Task: estimate the DFT (r2SCAN) result for TaMnFeSi(331) [F4̄3m] (without spin polarization) (remark: may be polar).
Answer: surface formation energy 3.31 J m-2

Task: estimate the DFT (r2SCAN) result for MgScZr3CN4 [Imm2].
Answer: volume per atom 11.9 Å³/atom